Crystal	Space group	Method	Result
Tl3SbTe3	R3m	rSCAN	computed lowest direct bandgap 0.831 eV
rhombohedral Hf2CSi	R-3m	PET-OMAD-S (machine-learned potential)	wavenumber of the lowest-lying optical phonon at the Brillouin zone centre (negative if imaginary) 118.3 1/cm
rhombohedral Al2RhTi	R-3m	DFT (PBE)	bulk resistivity × MFP, basal plane 9.204 10⁻¹⁶ Ω m²; ρ_0λ along c 8.724 10⁻¹⁶ Ω m²
Ru2Pt	P-3m1	DFT (PBEsol)	a-axis lattice constant 2.709 Å; length of lattice vector c 13.14 Å; ρ_calc 15.80 g cm⁻³; average nearest-neighbor distance ⟨d_NN⟩ 2.637 Å